We ran r2SCAN on ScZr4Rh (C2/m, #12) and found that its electronic density of states at the Fermi level N(EF) is 0.73 per eV per atom.

When Rb2Au2NpTe4 (C2/m, #12) is calculated with r²SCAN+rVV10, the electronic density of states at the Fermi level N(EF) is 0.31 per eV per atom.

When Ti2Pt2Cu (P4/mbm, #127) is calculated with r2SCAN, the electronic density of states at the Fermi level N(EF) is 0.62 per eV per atom.

When NaYCu2Sb2 (P-3m1) is calculated with r2SCAN, the electronic density of states at the Fermi level N(EF) is 0.14 per eV per atom.